Computed values

compound; space group; system; theory; remark; result
Zn2SeS; P3m1; -; r2SCAN+D3(BJ)-ATM; -; volume 21 Å³/atom
YGaO3; R-3; R-3 chemical order, 71% hetero-pairs; optB88-vdW; doubtful: it includes the strain energy of another functional's geometry; energy relative to the R32 order with 71% unlike pairs -44.43 meV/atom